TiPt5P (P4/mmm), biaxial ε∥ = +1%, (001) plane
functional: PET-OMat-S (machine-learned potential)
volume: 15.6 Å³/atom

CaFeRhP2 (F222), F222 configuration
functional: r2SCAN-L
density of states within about 0.4 eV of the Fermi level: 0.533 states/eV per atom

FrCrS2 (R-3m), two-up, two-down spin sequence
functional: DFT-PBEsol
mean distance to the nearest neighbour: 2.682 Å

NbV3Se6Te2 (P3m1)
functional: r2SCAN+D3(BJ)
formation energy: -0.76 eV/atom

GaNbF8 (Amm2), in the unit cell of InNbF8
functional: rev-vdW-DF2
median energy of the optical transitions: 9.079 eV

Cu2In2S3Te (C2)
functional: DFT-r2SCAN
mean electron effective mass: 0.07 m_e

Fe2Si (P-3m1), biaxial ε∥ = +0.5%, (0001) plane
functional: DFT (LDA)
density of states within about 0.2 eV of the Fermi level: 0.638 states/eV per atom
spin polarisation near the Fermi level: 38.83 %
largest spin moment on one atom: 2.386 μB
magnetocrystalline anisotropy (positive for an easy axis): -0.051 meV/atom
magnetocrystalline anisotropy per volume (positive for an easy axis): -0.809 MJ/m³
orbital moment of the most magnetic element: 0.012 μB

Mn4SnSb3 (P-6m2), uud state
functional: DFT (LDA)
remark: doubtful
energy relative to the parallel start: 25.48 meV per Mn atom

Sb2AsO2 (C2/m)
functional: HSE06+D3(BJ)
computed smallest direct gap: 0.784 eV

CaNiF6 (R-3)
functional: M06-2X
computed smallest direct gap: 8.467 eV
median energy of the optical transitions: 11.76 eV

3R-Lu2CCl2
functional: HSE06+D3
computed smallest direct gap: 1.912 eV
hole mass (harmonic mean over directions): 0.947 m_e

PbHfS3 (R3c), under biaxial strain of -2.4% in the (0001) plane, other dimensions fixed
functional: DFT-r2SCAN
computed smallest direct gap: 1.540 eV

Bi4As2Se3 (P-3m1)
functional: r2SCAN+D3(BJ)
volume: 27.9 Å³/atom

MnN (I4/mmm), +1% biaxial strain in the (001) plane
functional: DFT-PBEsol
mean in-plane stress, positive in tension: 4.899 GPa

Hf2Ni4ZnGa (P-31m)
functional: PET-OMat-S (machine-learned potential)
shear modulus (Hill average): 60.77 GPa
Young's modulus (Hill average): 161.6 GPa
highest zone-centre vibration of the computed cell: 260.0 cm⁻¹
energy relative to the P-3m1 order: 1.936 meV/atom
Poisson's ratio (Hill average): 0.330
longitudinal speed of sound in a polycrystal: 4.775 km/s

Sc3TiN4 (P2/c)
functional: DFT-r2SCAN
density of states within about 0.4 eV of the Fermi level: 0.216 states/eV per atom

C28H12F4N4O2S2 (P-1), under 4 GPa
functional: HSE06+D3
remark: doubtful
hole mass (harmonic mean over directions): 1.045 m_e

Al3GaO4 (C2), -1% biaxial strain in the (001) plane
functional: DFT-PBEsol
computed smallest direct gap: 2.421 eV

Mg3TaO4 (Cmmm), on the lattice of Mg3VO4
functional: TASK
remark: doubtful: a missing or small moment may come from starting with too little spin, or none
computed band gap: 0.00 eV

hexagonal La2O2S (P-3m1), +1.5% biaxial strain in the (0001) plane
functional: MACE-MPA-0 (machine-learned potential)
remark: without LO-TO splitting
highest zone-center phonon frequency: 383 cm-1

W4ReMo3Sn4 (Amm2)
functional: DFT-r2SCAN
volume: 18.5 Å³/atom

HfTiZr4Sn4 (P4/m), on the lattice of HfTiZr4Ga4
functional: DFT-HSE06
density of states within about 0.2 eV of the Fermi level: 0.554 states/eV per atom

ZrNiGe4 (P4/mmm), under biaxial strain of +2% in the (001) plane, other dimensions fixed
functional: MACE-MPA-0 (machine-learned potential)
remark: doubtful: it relaxed to a cell whose proportions differ from the given one's by over 8%
energy relative to the unstrained cell: 8.305 meV/atom
mean in-plane stress, positive in tension: 3.463 GPa

PdNb2Se6 (C2/m), +1.5% biaxial strain in the (100) plane, other dimensions held
functional: rev-vdW-DF2
density of states within about 0.2 eV of the Fermi level: 0.566 states/eV per atom
energy relative to the unstrained cell: 3.179 meV/atom
mean in-plane stress, positive in tension: 1.655 GPa